We ran DFT (PBE) on Mg2Ga3AlO8 (Imm2) and found that its calculated widest gap near the Fermi level is 3.349 eV and its calculated gap between filled and empty levels is 3.349 eV.
We ran DFT (LDA) on neutral bismuth on the antimony site (BiSb) in a sheet of Bi4Sb2Te9 (30-atom supercell) and found that its ionization energy is 5.42 eV.
We ran PBE+D3 on C substituting for N in willemite-II Si3N4 (I-43d) (1 in 16) (remark: doubtful) and found that its net spin moment of the cell is 1 μB.
We ran DFT (PBE) on neutral arsenic on the gallium site (AsGa) (next to 3 As and 1 P) in Ga2AlP2As (P3m1) (24-atom host supercell, chemical potentials taken from the elemental phases) (remark: doubtful) and found that its defect formation energy is 2.06 eV.